NaBa3SbO6 in R-3c, #167 / DFT-r2SCAN / field gradient Vzz (O) 7.61 ×10²¹ V/m² / field gradient's asymmetry (O) 0.10 / quadrupole coupling size (O) 4.71 MHz / highest NQR line (O) 1.41 MHz
NbRhTe2 in P21/c, #14 / r2SCAN+rVV10 / field gradient Vzz (Rh) 6.87 ×10²¹ V/m² / field gradient's asymmetry (Rh) 0.30 / field gradient Vzz (Nb) 9.60 ×10²¹ V/m² / field gradient's asymmetry (Nb) 0.66 / quadrupole coupling size (Nb) 74.3 MHz / highest NQR line (Nb) 11.9 MHz
Rb2CeNp2S6 in C2/m, #12 / r2SCAN+rVV10 / field gradient Vzz (Rb) -4.98 ×10²¹ V/m² / field gradient's asymmetry (Rb) 0.00 / quadrupole coupling size (Rb) 16.1 MHz / highest NQR line (Rb) 8.04 MHz
YScZn4 in P6/mmm / DFT-r2SCAN / field gradient Vzz (Y) -5.41 ×10²¹ V/m² / field gradient's asymmetry (Y) 0.00 / field gradient Vzz (Sc) -0.63 ×10²¹ V/m² / field gradient's asymmetry (Sc) 0.00 / quadrupole coupling size (Sc) 3.33 MHz / highest NQR line (Sc) 0.714 MHz
InGa2CrSe6 in C2/c, #15 / DFT-r2SCAN / field gradient Vzz (In) -7.05 ×10²¹ V/m² / field gradient's asymmetry (In) 0.04 / quadrupole coupling size (In) 132 MHz / highest NQR line (In) 21.9 MHz / field gradient Vzz (Ga) 3.28 ×10²¹ V/m² / field gradient's asymmetry (Ga) 0.86
BiScSbO6 in P-31c / DFT-r2SCAN / field gradient Vzz (O) 10.6 ×10²¹ V/m² / field gradient's asymmetry (O) 0.71 / quadrupole coupling size (O) 6.55 MHz / highest NQR line (O) 1.82 MHz
MgPt2 in Pnma, #62 / DFT-r2SCAN / field gradient Vzz (Mg) -0.67 ×10²¹ V/m² / field gradient's asymmetry (Mg) 0.43 / quadrupole coupling size (Mg) 3.25 MHz / highest NQR line (Mg) 0.942 MHz
ZnUSbO6 in P-31c / r2SCAN+U / field gradient Vzz (Zn) 0.89 ×10²¹ V/m² / field gradient's asymmetry (Zn) 0.00 / quadrupole coupling size (Zn) 2.62 MHz / highest NQR line (Zn) 0.787 MHz / field gradient Vzz (Sb) 1.42 ×10²¹ V/m² / field gradient's asymmetry (Sb) 0.00
ZrTi2Bi in Cmcm, #63 / DFT-r2SCAN / field gradient Vzz (Zr) -3.26 ×10²¹ V/m² / field gradient's asymmetry (Zr) 0.01 / quadrupole coupling size (Zr) 13.9 MHz / highest NQR line (Zr) 4.16 MHz / field gradient Vzz (Bi) 6.14 ×10²¹ V/m² / field gradient's asymmetry (Bi) 0.04
KTlIrF6 in P-31c, #163 / DFT-r2SCAN / field gradient Vzz (K) 1.82 ×10²¹ V/m² / field gradient's asymmetry (K) 0.13 / quadrupole coupling size (K) 2.66 MHz / highest NQR line (K) 1.33 MHz / field gradient Vzz (Tl) 6.71 ×10²¹ V/m² / field gradient's asymmetry (Tl) 0.99
Sr2AgGa in P4/mmm, #123 / DFT-r2SCAN / field gradient Vzz (Ga) -2.42 ×10²¹ V/m² / field gradient's asymmetry (Ga) 0.00 / quadrupole coupling size (Ga) 10.0 MHz / highest NQR line (Ga) 5.00 MHz
ScSi2 in I41/amd, #141 / DFT-r2SCAN / field gradient Vzz (Sc) -0.38 ×10²¹ V/m² / field gradient's asymmetry (Sc) 0.37 / quadrupole coupling size (Sc) 2.01 MHz / highest NQR line (Sc) 0.425 MHz
Bi2MgTiO6 in P4mm, #99 / DFT-r2SCAN / field gradient Vzz (Bi) 20.7 ×10²¹ V/m² / field gradient's asymmetry (Bi) 0.72 / quadrupole coupling size (Bi) 211 MHz / highest NQR line (Bi) 33.6 MHz / field gradient Vzz (Mg) -0.93 ×10²¹ V/m² / field gradient's asymmetry (Mg) 0.00
Mg2TaNb3N6 in C2/m / DFT-r2SCAN / field gradient Vzz (Mg) -0.62 ×10²¹ V/m² / field gradient's asymmetry (Mg) 0.00 / quadrupole coupling size (Mg) 3.00 MHz / highest NQR line (Mg) 0.899 MHz / field gradient Vzz (Ta) 13.8 ×10²¹ V/m² / field gradient's asymmetry (Ta) 0.40
Ba10N5Cl4F in R-3m, #166 / r2SCAN+rVV10 / field gradient Vzz (F) -0.57 ×10²¹ V/m² / field gradient's asymmetry (F) 0.00
LaNi4Ga8 in I4/mmm, #139 / DFT-r2SCAN / field gradient Vzz (La) 7.28 ×10²¹ V/m² / field gradient's asymmetry (La) 0.00 / quadrupole coupling size (La) 36.3 MHz / highest NQR line (La) 7.77 MHz / field gradient Vzz (Ni) -2.57 ×10²¹ V/m² / field gradient's asymmetry (Ni) 0.02
AgGeIO6 in P-31c, #163 / DFT-r2SCAN / field gradient Vzz (Ag) -3.76 ×10²¹ V/m² / field gradient's asymmetry (Ag) 0.00 / field gradient Vzz (Ge) 1.93 ×10²¹ V/m² / field gradient's asymmetry (Ge) 0.00 / quadrupole coupling size (Ge) 9.17 MHz / highest NQR line (Ge) 1.53 MHz
Sc2W3Si4 in P21/c, #14 / DFT-r2SCAN / field gradient Vzz (Sc) -0.92 ×10²¹ V/m² / field gradient's asymmetry (Sc) 0.65 / quadrupole coupling size (Sc) 4.91 MHz / highest NQR line (Sc) 1.00 MHz
CaMnSi in P4/nmm / DFT-r2SCAN / field gradient Vzz (Ca) 0.199 ×10²¹ V/m² / field gradient's asymmetry (Ca) 0.00 / quadrupole coupling size (Ca) 0.196 MHz / highest NQR line (Ca) 0.042 MHz / field gradient Vzz (Mn) 1.61 ×10²¹ V/m² / field gradient's asymmetry (Mn) 0.00
Ba2PbTe3 in Immm, #71 / r2SCAN+rVV10 / field gradient Vzz (Ba) -1.74 ×10²¹ V/m² / field gradient's asymmetry (Ba) 0.51 / quadrupole coupling size (Ba) 9.94 MHz / highest NQR line (Ba) 5.18 MHz / field gradient Vzz (Pb) 7.66 ×10²¹ V/m² / field gradient's asymmetry (Pb) 0.30
Ni6Cu5Sn in Cmmm, #65 / DFT-r2SCAN / field gradient Vzz (Sn) -6.12 ×10²¹ V/m² / field gradient's asymmetry (Sn) 0.10
LiAg4F5 in I4, #79 / DFT-r2SCAN / field gradient Vzz (Li) 0.102 ×10²¹ V/m² / field gradient's asymmetry (Li) 0.00 / quadrupole coupling size (Li) 0.098 MHz / highest NQR line (Li) 0.049 MHz / field gradient Vzz (Ag) -3.71 ×10²¹ V/m² / field gradient's asymmetry (Ag) 0.24
C16H14BaO8 in C2/c, #15 / r2SCAN+rVV10 / field gradient Vzz (Ba) 5.89 ×10²¹ V/m² / field gradient's asymmetry (Ba) 0.75 / quadrupole coupling size (Ba) 33.6 MHz / highest NQR line (Ba) 18.3 MHz
Fe2CrTi3(PO4)6 in P1, #1 / r2SCAN+U / field gradient Vzz (Cr) 0.94 ×10²¹ V/m² / field gradient's asymmetry (Cr) 0.40 / quadrupole coupling size (Cr) 3.40 MHz / highest NQR line (Cr) 1.74 MHz